Calculated properties

| formula | space group | case | method | result |
|---|---|---|---|---|
| CdBeS2 | I-42d | - | AMSET without the carriers' screening of phonons (r2SCAN's bands fitted to HSE06's, with spin-orbit coupling) | mobility of electrons at 900 K by AMSET 24 cm²/(V s); peak power factor with electrons at 900 K by AMSET 3.8 μW/(cm K²); Seebeck coefficient with 10¹⁹ electrons per cm³ at 900 K by AMSET -279 μV/K; peak figure of merit with electrons at 900 K for an assumed lattice 0.28; mobility of electrons at 900 K by AMSET along the second-best axis 25 cm²/(V s); rate at which polar phonons scatter electrons in the pure crystal at 900 K 214.5 per ps |
| Cd4ZnSe5 | R3m, rhombohedral | - | AMSET without the carriers' screening of phonons (r2SCAN's bands fitted to HSE06's, with spin-orbit coupling) | mobility of electrons at 900 K by AMSET 97 cm²/(V s); peak power factor with electrons at 900 K by AMSET 4.5 μW/(cm K²); Seebeck coefficient with 10¹⁹ electrons per cm³ at 900 K by AMSET -184 μV/K; peak figure of merit with electrons at 900 K for an assumed lattice 0.32; mobility of electrons at 900 K by AMSET along the second-best axis 100 cm²/(V s); rate at which polar phonons scatter electrons in the pure crystal at 900 K 122.4 per ps |
| Mg5CdO6 | C2/m, monoclinic | - | AMSET without the carriers' screening of phonons (r2SCAN's bands fitted to HSE06's, with spin-orbit coupling) | mobility of electrons at 900 K by AMSET 11 cm²/(V s); peak power factor with electrons at 900 K by AMSET 2.0 μW/(cm K²); Seebeck coefficient with 10¹⁹ electrons per cm³ at 900 K by AMSET -274 μV/K; peak figure of merit with electrons at 900 K for an assumed lattice 0.15; mobility of electrons at 900 K by AMSET along the second-best axis 11 cm²/(V s); rate at which polar phonons scatter electrons in the pure crystal at 900 K 422.4 per ps |
| MgSnP2 | I-42d, tetragonal | - | AMSET without the carriers' screening of phonons (r2SCAN's bands fitted to HSE06's, with spin-orbit coupling) | mobility of electrons at 900 K by AMSET 57 cm²/(V s); peak power factor with electrons at 900 K by AMSET 40.4 μW/(cm K²); Seebeck coefficient with 10¹⁹ electrons per cm³ at 900 K by AMSET -385 μV/K; peak figure of merit with electrons at 900 K for an assumed lattice 1.15; mobility of electrons at 900 K by AMSET along the second-best axis 57 cm²/(V s); rate at which polar phonons scatter electrons in the pure crystal at 900 K 78.9 per ps |
| CdZn4Se5 | I-4, tetragonal | temperature: 900, bands: hse06, carriers: electrons, doping: 19 | AMSET without the carriers' screening of phonons (r2SCAN's bands fitted to HSE06's, with spin-orbit coupling) | mobility of electrons at 900 K by AMSET 90 cm²/(V s); mobility of electrons at 900 K by AMSET along the second-best axis 90 cm²/(V s); share of polar phonons in the pure crystal's scattering of electrons at 900 K 96 %; rate at which polar phonons scatter electrons in the pure crystal at 900 K 121.0 per ps; mobility with 10¹⁹ electrons per cm³ at 900 K by AMSET 75 cm²/(V s); conductivity with 10¹⁹ electrons per cm³ at 900 K by AMSET 120 S/cm |
| SrLa2O4 | Fd-3m | - | AMSET without the carriers' screening of phonons (r2SCAN's bands fitted to HSE06's, with spin-orbit coupling) | mobility of electrons at 900 K by AMSET 4 cm²/(V s); peak power factor with electrons at 900 K by AMSET 4.3 μW/(cm K²); Seebeck coefficient with 10¹⁹ electrons per cm³ at 900 K by AMSET -388 μV/K; peak figure of merit with electrons at 900 K for an assumed lattice 0.27; mobility of electrons at 900 K by AMSET along the second-best axis 4 cm²/(V s); rate at which polar phonons scatter electrons in the pure crystal at 900 K 653.4 per ps |
| CuBe2AlTe4 | I-42m, tetragonal | - | AMSET without the carriers' screening of phonons (r2SCAN's bands fitted to HSE06's, with spin-orbit coupling) | mobility of electrons at 900 K by AMSET 44 cm²/(V s); peak power factor with electrons at 900 K by AMSET 48.9 μW/(cm K²); Seebeck coefficient with 10¹⁹ electrons per cm³ at 900 K by AMSET -472 μV/K; peak figure of merit with electrons at 900 K for an assumed lattice 1.78; mobility of electrons at 900 K by AMSET along the second-best axis 40 cm²/(V s); rate at which polar phonons scatter electrons in the pure crystal at 900 K 69.0 per ps |
| Cd2SnO4 | Pbam | - | AMSET without the carriers' screening of phonons (r2SCAN's bands fitted to HSE06's, with spin-orbit coupling) | mobility of electrons at 900 K by AMSET 28 cm²/(V s); peak power factor with electrons at 900 K by AMSET 2.8 μW/(cm K²); Seebeck coefficient with 10¹⁹ electrons per cm³ at 900 K by AMSET -232 μV/K; peak figure of merit with electrons at 900 K for an assumed lattice 0.20; mobility of electrons at 900 K by AMSET along the second-best axis 28 cm²/(V s); rate at which polar phonons scatter electrons in the pure crystal at 900 K 274.6 per ps |
| alpha-Mg2V2O7 | - | - | AMSET without the carriers' screening of phonons (r2SCAN's bands fitted to HSE06's, with spin-orbit coupling) | mobility of electrons at 900 K by AMSET 0.0 cm²/(V s); peak power factor with electrons at 900 K by AMSET 0.2 μW/(cm K²); Seebeck coefficient with 10¹⁹ electrons per cm³ at 900 K by AMSET -693 μV/K; peak figure of merit with electrons at 900 K for an assumed lattice 0.02; mobility of electrons at 900 K by AMSET along the second-best axis 0.0 cm²/(V s); rate at which polar phonons scatter electrons in the pure crystal at 900 K 677.8 per ps |
| LiCuIn2Se4 | I-4, tetragonal | - | AMSET without the carriers' screening of phonons (r2SCAN's bands fitted to HSE06's, with spin-orbit coupling) | mobility of electrons at 900 K by AMSET 84 cm²/(V s); peak power factor with electrons at 900 K by AMSET 5.9 μW/(cm K²); Seebeck coefficient with 10¹⁹ electrons per cm³ at 900 K by AMSET -219 μV/K; peak figure of merit with electrons at 900 K for an assumed lattice 0.41; mobility of electrons at 900 K by AMSET along the second-best axis 86 cm²/(V s); rate at which polar phonons scatter electrons in the pure crystal at 900 K 99.5 per ps |
| YVO4 | I41/amd | temperature: 900, bands: hse06, carriers: electrons, doping: 19 | AMSET without the carriers' screening of phonons (r2SCAN's bands fitted to HSE06's, with spin-orbit coupling) | mobility of electrons at 900 K by AMSET 2 cm²/(V s); mobility of electrons at 900 K by AMSET along the second-best axis 2 cm²/(V s); share of polar phonons in the pure crystal's scattering of electrons at 900 K 100 %; rate at which polar phonons scatter electrons in the pure crystal at 900 K 686.0 per ps; mobility with 10¹⁹ electrons per cm³ at 900 K by AMSET 2 cm²/(V s); conductivity with 10¹⁹ electrons per cm³ at 900 K by AMSET 3 S/cm |
| wolframite-type MgWO4 | P2/c, monoclinic | - | AMSET without the carriers' screening of phonons (r2SCAN's bands fitted to HSE06's, with spin-orbit coupling) | mobility of electrons at 900 K by AMSET 0.0 cm²/(V s); peak power factor with electrons at 900 K by AMSET 1.6 μW/(cm K²); Seebeck coefficient with 10¹⁹ electrons per cm³ at 900 K by AMSET -580 μV/K; peak figure of merit with electrons at 900 K for an assumed lattice 0.14; mobility of electrons at 900 K by AMSET along the second-best axis 0.0 cm²/(V s); rate at which polar phonons scatter electrons in the pure crystal at 900 K 1004.2 per ps |
| CaMgS2 | R-3m, rhombohedral | - | AMSET without the carriers' screening of phonons (r2SCAN's bands fitted to HSE06's, with spin-orbit coupling) | mobility of electrons at 900 K by AMSET 8 cm²/(V s); peak power factor with electrons at 900 K by AMSET 10.5 μW/(cm K²); Seebeck coefficient with 10¹⁹ electrons per cm³ at 900 K by AMSET -439 μV/K; peak figure of merit with electrons at 900 K for an assumed lattice 0.58; mobility of electrons at 900 K by AMSET along the second-best axis 8 cm²/(V s); rate at which polar phonons scatter electrons in the pure crystal at 900 K 447.4 per ps |
| hexagonal YGaO3 | P63cm, hexagonal | - | AMSET without the carriers' screening of phonons (r2SCAN's bands fitted to HSE06's, with spin-orbit coupling) | mobility of electrons at 900 K by AMSET 11 cm²/(V s); peak power factor with electrons at 900 K by AMSET 2.5 μW/(cm K²); Seebeck coefficient with 10¹⁹ electrons per cm³ at 900 K by AMSET -295 μV/K; peak figure of merit with electrons at 900 K for an assumed lattice 0.18; mobility of electrons at 900 K by AMSET along the second-best axis 11 cm²/(V s); rate at which polar phonons scatter electrons in the pure crystal at 900 K 370.3 per ps |
| Y7Cu3Te12 | P1 | - | AMSET without the carriers' screening of phonons (r2SCAN's bands fitted to HSE06's, with spin-orbit coupling) | mobility of electrons at 900 K by AMSET 16 cm²/(V s); peak power factor with electrons at 900 K by AMSET 14.6 μW/(cm K²); Seebeck coefficient with 10¹⁹ electrons per cm³ at 900 K by AMSET -423 μV/K; peak figure of merit with electrons at 900 K for an assumed lattice 0.86; mobility of electrons at 900 K by AMSET along the second-best axis 18 cm²/(V s); rate at which polar phonons scatter electrons in the pure crystal at 900 K 203.0 per ps |
| CaBi2Se4 | R-3m, rhombohedral | temperature: 900, carriers: electrons, doping: 19 | AMSET, without screening, in r2SCAN with spin-orbit coupling | mobility of electrons at 900 K by AMSET 16 cm²/(V s); Seebeck coefficient with 10¹⁹ electrons per cm³ at 900 K by AMSET -247 μV/K; peak power factor with electrons at 900 K by AMSET 2.4 μW/(cm K²) |
| Mg3Se2S | Cc, monoclinic | - | AMSET without the carriers' screening of phonons (r2SCAN's bands fitted to HSE06's, with spin-orbit coupling) | mobility of electrons at 900 K by AMSET 31 cm²/(V s); peak power factor with electrons at 900 K by AMSET 4.3 μW/(cm K²); Seebeck coefficient with 10¹⁹ electrons per cm³ at 900 K by AMSET -257 μV/K; peak figure of merit with electrons at 900 K for an assumed lattice 0.27; mobility of electrons at 900 K by AMSET along the second-best axis 30 cm²/(V s); rate at which polar phonons scatter electrons in the pure crystal at 900 K 220.3 per ps |
| Cu2GaAlTe2S2 | C2, monoclinic | - | AMSET without the carriers' screening of phonons (r2SCAN's bands fitted to HSE06's, with spin-orbit coupling) | mobility of electrons at 900 K by AMSET 89 cm²/(V s); peak power factor with electrons at 900 K by AMSET 13.2 μW/(cm K²); Seebeck coefficient with 10¹⁹ electrons per cm³ at 900 K by AMSET -278 μV/K; peak figure of merit with electrons at 900 K for an assumed lattice 0.69; mobility of electrons at 900 K by AMSET along the second-best axis 93 cm²/(V s); rate at which polar phonons scatter electrons in the pure crystal at 900 K 66.3 per ps |
| zircon-type LaVO4 | - | - | AMSET without the carriers' screening of phonons (r2SCAN's bands fitted to HSE06's, with spin-orbit coupling) | mobility of electrons at 900 K by AMSET 2 cm²/(V s); peak power factor with electrons at 900 K by AMSET 2.0 μW/(cm K²); Seebeck coefficient with 10¹⁹ electrons per cm³ at 900 K by AMSET -441 μV/K; peak figure of merit with electrons at 900 K for an assumed lattice 0.16; mobility of electrons at 900 K by AMSET along the second-best axis 1 cm²/(V s); rate at which polar phonons scatter electrons in the pure crystal at 900 K 837.7 per ps |
| TlIn5S7 | P21/m, monoclinic | - | AMSET without the carriers' screening of phonons (r2SCAN's bands fitted to HSE06's, with spin-orbit coupling) | mobility of electrons at 900 K by AMSET 9 cm²/(V s); peak power factor with electrons at 900 K by AMSET 8.2 μW/(cm K²); Seebeck coefficient with 10¹⁹ electrons per cm³ at 900 K by AMSET -413 μV/K; peak figure of merit with electrons at 900 K for an assumed lattice 0.52; mobility of electrons at 900 K by AMSET along the second-best axis 8 cm²/(V s); rate at which polar phonons scatter electrons in the pure crystal at 900 K 371.5 per ps |
| MgBe2Te3 | Cmc21, orthorhombic | temperature: 900, carriers: electrons, doping: 19 | AMSET, without screening, in r2SCAN with spin-orbit coupling | mobility of electrons at 900 K by AMSET 16 cm²/(V s); Seebeck coefficient with 10¹⁹ electrons per cm³ at 900 K by AMSET -537 μV/K; peak power factor with electrons at 900 K by AMSET 46.3 μW/(cm K²) |
| Mg2InSbN4 | Pc, monoclinic | temperature: 900, bands: hse06, carriers: electrons, doping: 19 | AMSET without the carriers' screening of phonons (r2SCAN's bands fitted to HSE06's, with spin-orbit coupling) | mobility of electrons at 900 K by AMSET 58 cm²/(V s); mobility of electrons at 900 K by AMSET along the second-best axis 57 cm²/(V s); share of polar phonons in the pure crystal's scattering of electrons at 900 K 93 %; rate at which polar phonons scatter electrons in the pure crystal at 900 K 118.3 per ps; mobility with 10¹⁹ electrons per cm³ at 900 K by AMSET 45 cm²/(V s); conductivity with 10¹⁹ electrons per cm³ at 900 K by AMSET 72 S/cm |
| MoTeS | P-3m1, trigonal | - | AMSET without the carriers' screening of phonons (r2SCAN's bands fitted to HSE06's, with spin-orbit coupling) | mobility of electrons at 900 K by AMSET 28 cm²/(V s); mobility of electrons at 900 K by AMSET along the second-best axis 33 cm²/(V s); rate at which polar phonons scatter electrons in the pure crystal at 900 K 28.1 per ps; share of polar phonons in the pure crystal's scattering of electrons at 900 K 61 %; ratio of the best axis's peak power factor with electrons at 900 K by AMSET to the worst axis's at that doping 4.6; conductivity with 10¹⁹ electrons per cm³ at 900 K by AMSET 109 S/cm |
| LiScS2 | R-3m | - | AMSET without the carriers' screening of phonons (r2SCAN's bands fitted to HSE06's, with spin-orbit coupling) | mobility of electrons at 900 K by AMSET 7 cm²/(V s); peak power factor with electrons at 900 K by AMSET 12.1 μW/(cm K²); Seebeck coefficient with 10¹⁹ electrons per cm³ at 900 K by AMSET -472 μV/K; peak figure of merit with electrons at 900 K for an assumed lattice 0.68; mobility of electrons at 900 K by AMSET along the second-best axis 8 cm²/(V s); rate at which polar phonons scatter electrons in the pure crystal at 900 K 424.9 per ps |